Computed values

As measured, NbC (face-centred cubic, Fm-3m) has a density of 7.85 g/cm³.
Task: estimate the DFT-PBE result for NbC (P63/mmc).
Answer: D_calc 7.334 g cm⁻³, mean nearest-neighbor separation 2.285 angstrom, unit cell dimension a 3.146 angstrom, unit-cell parameter c 5.544 angstrom and average distance from the Nb site to its 6 nearest neighbors 2.285 angstrom

Task: estimate the DFT-PBE result for orthorhombic Au1 Co1 P2 Ti2 (Pmn2₁).
Answer: D_calc 8.033 g cm⁻³, mean nearest-neighbor separation 2.425 angstrom, unit cell dimension a 3.480 angstrom, lattice parameter b 6.715 angstrom, unit-cell parameter c 7.318 angstrom and average Ti-site bond length (first coordination sphere) 2.894 angstrom

Task: estimate the DFT-PBEsol result for CoAl3 (R-3m).
Answer: D_calc 4.139 g cm⁻³, mean nearest-neighbor separation 2.516 angstrom, unit cell dimension a 2.805 angstrom, unit-cell parameter c 24.71 angstrom and average distance from the Co site to its 6 nearest neighbors 2.419 angstrom

Q: What does PBE+D3(BJ) give for trigonal Hf1 Mo2 Re1 S8 (P3m1)?
A: The D_calc is 6.176 g cm⁻³, the mean nearest-neighbor separation is 2.433 angstrom, the unit cell dimension a is 3.257 angstrom, the unit-cell parameter c is 23.80 angstrom and the average distance from the Hf site to its 6 nearest neighbors is 2.496 angstrom.